Calculated properties

A neutral rhodium-site vacancy (VRh) in rhombohedral RhTi$_{2}$C in #166 (28-atom host supercell, chemical potentials taken from the elemental phases) was studied in r²SCAN, where its E$_{f}$ equals 2.44 eV.

Within HSE, a neutral niobium-on-cobalt antisite (NbCo) (site 6 of 6) in monoclinic Co$_{8}$MoNb$_{3}$ in #8 (36-atom host supercell, chemical potentials taken from the elemental phases) (remark: doubtful: it includes the strain energy of another functional's geometry) is found to have an E$_{f}$ of -0.92 eV.

The neutral lithium interstitial (Li$_\text{i}$) in trigonal NbTaSi$_{3}$C$_{5}$ in #156 (40-atom host supercell, chemical potentials taken from the elemental phases) was studied in r²SCAN, where its E$_{f}$ equals 0.69 eV.

Within PBEsol+D3(BJ), a neutral gallium-on-aluminum antisite (GaAl) in trigonal AlGaSeS in #164 (32-atom host supercell, chemical potentials taken from the elemental phases) (remark: doubtful: it includes the strain energy of another functional's geometry) is found to have an E$_{f}$ of 0.15 eV.

Within MS-B86bl, a neutral yttrium-site vacancy (VY) (next to 12 Pt and 4 Y) in trigonal Pt$_{8}$Y$_{3}$Ca in #156 (36-atom host supercell, chemical potentials taken from the elemental phases) (remark: doubtful: it includes the strain energy of another functional's geometry) is found to have an E$_{f}$ of 2.70 eV.

The neutral oxygen interstitial (O$_\text{i}$) in tetragonal Bi$_{3}$GaHf$_{2}$ in #115 (24-atom host supercell, chemical potentials taken from the elemental phases) was studied in HSE (remark: doubtful: it includes the strain energy of another functional's geometry), where its E$_{f}$ equals -2.84 eV.

A neutral phosphorus-site vacancy (VP) in tetragonal SnRh$_{5}$YP$_{2}$ in #123 (36-atom host supercell, chemical potentials taken from the elemental phases) was studied in r2SCAN+rVV10 (remark: doubtful: it includes the strain energy of another functional's geometry), where its E$_{f}$ equals 3.92 eV.

Within r2SCAN+rVV10, a neutral iron-site vacancy (VFe) (site 1 of 2) in rhombohedral BiFe$_{2}$NaO$_{6}$ in #146 (40-atom host supercell, chemical potentials taken from the elemental phases) (remark: doubtful: it includes the strain energy of another functional's geometry) is found to have an E$_{f}$ of 5.61 eV.

A neutral gold-site vacancy (VAu) (next to 6 Au, 2 Ca and 6 La) in monoclinic Au$_{6}$La$_{5}$Ca in #12 (24-atom host supercell, chemical potentials taken from the elemental phases) was studied in HSE (remark: doubtful: it includes the strain energy of another functional's geometry), where its E$_{f}$ equals 1.77 eV.

Within HSE, the neutral lithium interstitial (Li$_\text{i}$) in monoclinic Na$_{2}$Te$_{3}$Mo$_{3}$O$_{16}$ in #5 (24-atom host supercell, chemical potentials taken from the elemental phases) is found to have an E$_{f}$ of -1.50 eV.

Within PET-OMat-S (machine-learned potential), a neutral aluminum-site vacancy (VAl) (next to 6 Ag and 6 Al) in trigonal Al$_{3}$Cu$_{2}$Ag$_{3}$ in #156 (32-atom host supercell, chemical potentials taken from the elemental phases) is found to have an E$_{f}$ of 0.63 eV.

Within SevenNet-0+D3(BJ) (machine-learned potential), a neutral zinc-site vacancy (VZn) in orthorhombic ZnBaO$_{2}$ in #63 (32-atom host supercell, chemical potentials taken from the elemental phases) is found to have an E$_{f}$ of 3.77 eV.

A neutral antimony-site vacancy (VSb) (next to 4 In) in monoclinic GaIn$_{5}$Sb$_{6}$ in #3 (24-atom host supercell, chemical potentials taken from the elemental phases) was studied in GGA-PBEsol, where its E$_{f}$ equals 2.17 eV.

A neutral antimony-site vacancy (VSb) in tetragonal SnCuSb$_{2}$ in #122 (32-atom host supercell, chemical potentials taken from the elemental phases) was studied in r²SCAN, where its E$_{f}$ equals 2.33 eV.

A neutral selenium-site vacancy (VSe) (site 1 of 3) in monoclinic Pb$_{6}$Se$_{5}$Te in #12 (36-atom host supercell, chemical potentials taken from the elemental phases) was studied in MACE-MPA-0 (machine-learned potential), where its E$_{f}$ equals 1.85 eV.

A neutral native nitrogen interstitial (N$_\text{i}$) in hexagonal GaY$_{4}$N$_{3}$ in #194 (48-atom host supercell, chemical potentials taken from the elemental phases) was studied in mBEEF (remark: doubtful: it includes the strain energy of another functional's geometry), where its E$_{f}$ equals 0.08 eV.